DFT results

According to optB88-vdW, magnesium gallium oxide [Cmcm, no. 63] (remark: doubtful) has a direction-averaged hole mass m$_h$ (harmonic mean) of 1.584 m0.